DFT results

The reaction O-AlEt2* + H2O2 → O-AlEt(OOH)* + C2H6 (co-reactant's ligand exchange; following O-H* + AlEt3 → O-AlEt2* + C2H6; the grafted Al is bonded to one O and one OH of the surface) on α-cristobalite SiO2(101) surface with 4.9 single silanol groups/nm² (in-plane supercell area of 1.63 nm²) was studied in r2SCAN+rVV10, where its theoretical thin-slab band gap including surface states before the reaction equals 4.27 eV, its theoretical electronic gap of the thin slab model with its surface states in the TS structure equals 4.85 eV and its theoretical energy gap of the reacted thin slab including surface states once any gaseous product has left equals 4.30 eV.